DFT results

compound  case  theory  remark  result
Si–N bond cleavage by aqueous OH⁻ in the silicon nitride cluster model SiF₃-N(SiH₃)₂  no further explicit waters, etchant at 1 mol/L, associative path  ωB97M-V/SMD//B3LYP-D4  this method missed its lab check; with so few waters the separated reactants lie too high, so the etchant seems too reactive  Gibbs free energy of the reactant complex relative to the separated reactants at 25 °C 15.6 kJ/mol; free energy ΔG of the reaction intermediate referenced to infinitely separated reactants (adduct, 25 °C) -136.5 kJ/mol; G(TS2) − G(separated reactants) for Si–N bond breaking with H transfer at 25 °C -36.4 kJ/mol; free energy of the product complex with respect to the isolated reactants at 25 °C -110.9 kJ/mol
aqueous-phase F⁻ attack that cleaves the Si–N bond of the SiN_x model cluster Si(OH)₃-NH₂  6 further explicit waters, etchant at 1 mol/L, associative path  LC-ωPBE-D3(BJ)/SMD//B3LYP-D4  this method missed its lab check  Gibbs free energy of the reactant complex relative to the separated reactants at 25 °C 12.2 kJ/mol; ΔG of TS1 for Si-F bond formation at 25 °C with respect to the separate reactants 39.0 kJ/mol; free energy ΔG of the reaction intermediate referenced to infinitely separated reactants (adduct, 25 °C) 4.5 kJ/mol; Gibbs energy at 25 °C of the second transition state, where the silicon–nitrogen bond breaks, referenced to infinitely separated reactants 11.4 kJ/mol; free energy of the product complex with respect to the isolated reactants at 25 °C -27.0 kJ/mol
Ge–Si bond cleavage in GeH₂(SiH₃)-SiH₃ (a cluster model of SiGe) by F⁻ in aqueous solution  2 further explicit waters, etchant at 1 mol/L, direct path with no adduct  ωB97M-V/SMD//B3LYP-D4  this method missed its lab check  Gibbs free energy of the reactant complex relative to the separated reactants at 25 °C 35.0 kJ/mol; Gibbs energy of the first transition state relative to the separated reactants (Ge-F forms, Ge-O forms and Ge-Si breaks, 25 °C) 152.9 kJ/mol; Gibbs energy with respect to the infinitely separated reactants of the intermediate with the bond cleaved and a new group attached to the centre at 25 °C 145.7 kJ/mol; G_rel of the 2nd TS (H transfer, 25 °C, reference: reactants at infinite separation) 152.4 kJ/mol; free energy of the product complex with respect to the isolated reactants at 25 °C 38.3 kJ/mol
Zr–O bond-breaking reaction of the ZrO₂ model cluster Zr(OH)₃-OZr(OH)₃ with AcOH in water  3 further explicit waters, etchant at 1 mol/L, a path on which the metal first binds the new group  PBE0-D3(BJ)/SMD//B3LYP-D4  this method missed its lab check; includes the metal's uptake of water; the metal may hold too few waters; forms with a further bridge, which can be much lower, were left out  Gibbs free energy of the reactant complex relative to the separated reactants at 25 °C -51.1 kJ/mol; ΔG_TS1 referenced to the separate reactants (Zr–O bond making and H transfer, T = 25 °C) -36.0 kJ/mol; Gibbs free energy of the first intermediate (bond intact, new non-water ligand on the metal) relative to the separated reactants at 25 °C -89.6 kJ/mol; relative Gibbs energy ΔG of INT2 (bond uncleaved, incoming non-water group bound to the metal, 25 °C, separated reactants as zero) -56.9 kJ/mol; Gibbs energy ΔG of the Zr–O bond-breaking transition state TS3 at 25 °C referenced to infinitely separated reactants -47.2 kJ/mol; free energy of the product complex with respect to the isolated reactants at 25 °C -51.5 kJ/mol